Calculated properties

| Crystal | Symmetry | System | Theory | Remark | Mean electron effective mass [m_e] |
|---|---|---|---|---|---|
| LaY₄LuO₉ | Cm | - | TASK | - | 1.10 |
| ScCo₂TaO₆ | R3 | - | GGA-PBEsol | doubtful: the gap is so narrow that the bands may be inverted | 0.75 |
| C8H12S4 | P-1 | at 3 GPa | r2SCAN+D3(BJ) | - | 1.59 |
| Cd5SeTe4 | I-4 | - | r²SCAN | - | 0.09 |
| C₂₇H₂₀OSe₂ | P1̄ | - | r2SCAN+D3(BJ) | doubtful: the cell isn't fully relaxed | 3.47 |
| AlGa₄NP₄ | P1 | -2.4% biaxial strain parallel to (001), zero out-of-plane strain | GGA-PBEsol | - | 0.33 |
| Zn₄HgS₂Te₃ | Cm | - | r²SCAN | - | 0.12 |
| Ba2AlNbO6 | Fm-3m | +1% biaxial strain in the (111) plane | GGA-PBEsol | doubtful: the result may have an error that comes from the set-up or the analysis | 1.00 |
| stannous bromide (SnBr₂) | Pnma | [001] axis strained uniaxially by -1.5% | LDA | - | 0.44 |
| Hf₂TiSiO₈ | P2/m | P = 9 GPa | optB88-vdW | - | 1.27 |
| Mg₂SiS₄ | P3̄m1 | [112̄0] axis strained uniaxially by +2% | HSE | - | 0.33 |
| Mg₂LuBiO₆ | R3 | - | HSEsol | - | 0.46 |
| BaTl₂Se₂O₈ | R3̄m | under +5.4% shear between [0001] and [112̄0] | r²SCAN | - | 0.62 |
| LiAcFeH₆ | P3m1 | [0001] axis strained uniaxially by -0.5% | GGA-PBEsol | - | 0.85 |
| Lu2ZnPtO6 | C2/m | on the lattice of La2ZnPtO6 | HSE | - | 1.44 |
| C₈H₁₂O₄ | P1̄ | P = 4 GPa | r2SCAN+D3(BJ) | doubtful | 3.30 |